Simulation summary

Crystal, Space group, Case, Method, Remark, Result
defect chalcopyrite zinc aluminum selenide, -, self-localized electron, DFT-r2SCAN, no self-trapped carrier was found, polaron stabilization energy 0.00 eV
Dy₃CuGeSe₇, No. 173, self-localized electron, DFT-r2SCAN, no self-trapped carrier was found, polaron stabilization energy 0.00 eV
AgHg₂BS₄, No. 31, self-localized electron, DFT-r2SCAN, no self-trapped carrier was found, polaron stabilization energy 0.00 eV
MgBeS₂, No. 122, self-trapped hole (STH), DFT-r2SCAN, no self-trapped carrier was found, polaron stabilization energy 0.00 eV
TlHgGaF₆, No. 149, self-trapped hole (STH), DFT-r2SCAN, -, polaron stabilization energy 1.09 eV; height of the level above the top of the valence band 2.38 eV; lattice deformation energy 1.29 eV
ScSe₂, No. 12, self-localized electron, DFT-r2SCAN, no self-trapped carrier was found, polaron stabilization energy 0.00 eV
spinel Y₂ZnSe₄, -, self-trapped hole (STH), r2SCAN+rVV10, no self-trapped carrier was found, polaron stabilization energy 0.00 eV
α-titanium nitride iodide, No. 59, self-trapped hole (STH), r2SCAN+rVV10, no self-trapped carrier was found, polaron stabilization energy 0.00 eV
C40 moly disilicide, -, self-localized electron, DFT-r2SCAN, no self-trapped carrier was found, polaron stabilization energy 0.00 eV
TaI₂Cl₃, No. 2, self-trapped hole (STH), r2SCAN+rVV10, -, polaron stabilization energy 0.36 eV; height of the level above the top of the valence band 1.09 eV; lattice deformation energy 0.73 eV
CaAl2SiO6, Cc, self-trapped electron, DFT-r2SCAN, -, polaron stabilization energy 0.59 eV; energy level below the conduction band minimum 3.29 eV; lattice deformation energy 2.70 eV; hopping energy barrier E_hop 0.59 eV
ordered Ga₀.₅Al₀.₅N, No. 122, self-localized electron, DFT-r2SCAN, no self-trapped carrier was found, polaron stabilization energy 0.00 eV